First-principles data

Within r2SCAN-D4//ωB97X-D3(BJ), the gas-phase dissociative ionization e⁻ + SiMe3(NEt2) → SiMe2(NEt2) + CH3⁺ + 2 e⁻ (remark: not checked against measurements) is found to have a thermochemical threshold energy at 0 K of 13.67 eV.
Within PBE0-D3(BJ)//ωB97X-D3(BJ), the gas-phase ion-pair formation e⁻ + In(NCO)3 → In(NCO)2⁺ + NCO⁻ + e⁻ (remark: not checked against measurements) is found to have a thermochemical threshold energy at 0 K of 8.15 eV.
Within ωB97M-V//ωB97X-D3(BJ), the process e⁻ + SnF3(OH) → SnF3⁻ + OH (DEA, gas phase) (remark: not checked against measurements) is found to have a thermochemical threshold energy at 0 K of -0.54 eV.
the gas-phase dissociative ionization e⁻ + Nb(NtBu)Cl3 → NbCl3 + NtBu⁺ (rearranged) + 2 e⁻ was studied in PBE0-D3(BJ)//ωB97X-D3(BJ) (remark: not checked against measurements; the double hybrid and the other functionals disagree), where its thermochemical threshold energy at 0 K equals 11.41 eV.
the dissociative (e,2e) reaction of gas-phase CrO2F leading to neutral CrO2 and the F⁺ ion was studied in r2SCAN-D4//ωB97X-D3(BJ) (remark: not checked against measurements; the double hybrid and the other functionals disagree), where its thermochemical threshold energy at 0 K equals 22.90 eV.
the gas-phase dissociative electron attachment e⁻ + Ta(NEtMe) → Ta⁻ + NEtMe was studied in PBE0-D3(BJ)//ωB97X-D3(BJ) (remark: not checked against measurements; an atom's spin-orbit lowering may be too small), where its thermochemical threshold energy at 0 K equals 3.39 eV.
Within B2GP-PLYP-D3(BJ)//ωB97X-D3(BJ), the gas-phase dissociative ionization e⁻ + CH2ClCH2Cl → CH2ClCHCl⁺ + H + 2 e⁻ (parent molecule: 1,2-dichloroethane) (remark: this method's mean absolute error is over its lab check's limit) is found to have a thermochemical threshold energy at 0 K of 12.19 eV.
the gas-phase dissociative ionization e⁻ + CaMe2 → CaMe⁺ + CH3 + 2 e⁻ was studied in B2GP-PLYP-D3(BJ)//ωB97X-D3(BJ) (remark: not checked against measurements), where its thermochemical threshold energy at 0 K equals 7.52 eV.
the dissociative (e,2e) reaction of gas-phase SiHBr2I leading to neutral SiHBrI and the Br⁺ ion was studied in PBE0-D3(BJ)//ωB97X-D3(BJ) (remark: not checked against measurements), where its thermochemical threshold energy at 0 K equals 15.49 eV.
Within B2GP-PLYP-D3(BJ)//ωB97X-D3(BJ), the gas-phase ion-pair formation e⁻ + Hf(CF3)(OMe)3 → Hf(OMe)3⁺ + CF3⁻ + e⁻ (remark: not checked against measurements) is found to have a thermochemical threshold energy at 0 K of 7.76 eV.
Within r2SCAN-D4//ωB97X-D3(BJ), the process MoH(g) + e⁻ → Mo(g) + H⁺(g) + 2e⁻ (remark: not checked against measurements) is found to have a thermochemical threshold energy at 0 K of 15.91 eV.
the gas-phase dissociative electron attachment e⁻ + Hf(MeCp)2Me(OMe) → Hf(MeCp)2Me + OCH3⁻ was studied in r2SCAN-D4//ωB97X-D3(BJ) (remark: not checked against measurements), where its thermochemical threshold energy at 0 K equals 3.04 eV.
the gas-phase ion-pair formation e⁻ + SiEtCl3 → SiCl3⁻ + C2H5⁺ + e⁻ was studied in ωB97M-V//ωB97X-D3(BJ) (remark: not checked against measurements), where its thermochemical threshold energy at 0 K equals 8.90 eV.
Cl⁻ production by DEA to gas-phase CH2ClBr with CH2Br as the neutral fragment was studied in B2GP-PLYP-D3(BJ)//ωB97X-D3(BJ) (remark: not checked against measurements), where its thermochemical threshold energy at 0 K equals -0.22 eV.
Within CCSD(T)//ωB97X-D3(BJ), the gas-phase dissociative ionization e⁻ + GaOI → GaI + O⁺ + 2 e⁻ (remark: not checked against measurements) is found to have a thermochemical threshold energy at 0 K of 16.84 eV.
the gas-phase dissociative ionization e⁻ + RuClBr → RuBr + Cl⁺ + 2 e⁻ was studied in r2SCAN-D4//ωB97X-D3(BJ) (remark: not checked against measurements), where its thermochemical threshold energy at 0 K equals 17.17 eV.
Within ωB97M-V//ωB97X-D3(BJ), the gas-phase electron–Nb(SiH3)Cl4 collision process yielding the Nb(SiH3)Cl3⁺ fragment ion, a neutral Cl atom and 2 free electrons (remark: not checked against measurements) is found to have a thermochemical threshold energy at 0 K of 10.97 eV.
Within PBE0-D3(BJ)//ωB97X-D3(BJ), the gas-phase dissociative electron attachment e⁻ + NHSiMe3 → (CH3)2SiNH⁻ + CH3 (parent molecule: trimethylsilylaminyl radical) (remark: not checked against measurements) is found to have a thermochemical threshold energy at 0 K of 1.73 eV.
Within CCSD(T)//ωB97X-D3(BJ), the process e⁻ + AcOH → HOCO⁻ + CH3 (DEA, gas phase) (parent molecule: acetic acid) (remark: not checked against measurements) is found to have a thermochemical threshold energy at 0 K of 2.53 eV.
the gas-phase ion-pair formation e⁻ + SiMeCl → SiCl⁺ + CH3⁻ + e⁻ was studied in r2SCAN-D4//ωB97X-D3(BJ) (remark: not checked against measurements), where its thermochemical threshold energy at 0 K equals 10.50 eV.
dissociative electron attachment to gas-phase CF3COF yielding CF3CO⁻ + F (parent molecule: trifluoroacetyl fluoride) was studied in CCSD(T)//ωB97X-D3(BJ) (remark: not checked against measurements), where its thermochemical threshold energy at 0 K equals 3.48 eV.
Within ωB97M-V//ωB97X-D3(BJ), the reaction Sr(OH)2(g) + e⁻ → Sr(OH)(g) + OH⁺(g) + 2e⁻ (remark: not checked against measurements) is found to have a thermochemical threshold energy at 0 K of 17.49 eV.
Within ωB97M-V//ωB97X-D3(BJ), the gas-phase dipolar dissociation e⁻ + HfF2(NH3) → HfF2⁻ + NH3⁺ + e⁻ (remark: not checked against measurements; the spin-orbit correction may lower a closed shell slightly too much) is found to have a thermochemical threshold energy at 0 K of 10.18 eV.
Within r2SCAN-D4//ωB97X-D3(BJ), the gas-phase DEA channel P(SH) + e⁻ → P⁻ + SH (remark: not checked against measurements; a ground state's spin is unsure) is found to have a thermochemical threshold energy at 0 K of 2.08 eV.
Within r2SCAN-D4//ωB97X-D3(BJ), the gas-phase dissociative electron attachment e⁻ + SiCl3(OiPr) → SiCl3⁻ + OiPr (remark: not checked against measurements) is found to have a thermochemical threshold energy at 0 K of 2.08 eV.
Within PBE0-D3(BJ)//ωB97X-D3(BJ), dissociative electron attachment to gas-phase SnH3(SiH3) yielding SnH2(SiH3)⁻ + H (remark: not checked against measurements) is found to have a thermochemical threshold energy at 0 K of 0.91 eV.
dissociative electron attachment to gas-phase PH2Cl yielding PHCl⁻ + H was studied in ωB97M-V//ωB97X-D3(BJ) (remark: not checked against measurements), where its thermochemical threshold energy at 0 K equals 1.81 eV.
Within ωB97M-V//ωB97X-D3(BJ), the gas-phase dissociative ionization e⁻ + SiCl3(NMe2) → SiCl3⁺ + NMe2 + 2 e⁻ (remark: not checked against measurements) is found to have a thermochemical threshold energy at 0 K of 11.97 eV.
Within PBE0-D3(BJ)//ωB97X-D3(BJ), the gas-phase dissociative electron attachment e⁻ + GeH3Me → GeH2Me + H⁻ (remark: not checked against measurements) is found to have a thermochemical threshold energy at 0 K of 2.88 eV.
Within PBE0-D3(BJ)//ωB97X-D3(BJ), the gas-phase dissociative ionization e⁻ + Mg(NH2)(OiPr) → Mg(NH2)⁺ + OiPr + 2 e⁻ (remark: not checked against measurements) is found to have a thermochemical threshold energy at 0 K of 11.09 eV.
the gas-phase dissociative ionization e⁻ + TiCp2Cl → TiCp2⁺ + Cl + 2 e⁻ was studied in PBE0-D3(BJ)//ωB97X-D3(BJ) (remark: not checked against measurements), where its thermochemical threshold energy at 0 K equals 10.03 eV.
Within r2SCAN-D4//ωB97X-D3(BJ), the gas-phase dissociative ionization e⁻ + GaH(OMe) → Ga(OMe)⁺ + H + 2 e⁻ (remark: not checked against measurements) is found to have a thermochemical threshold energy at 0 K of 10.14 eV.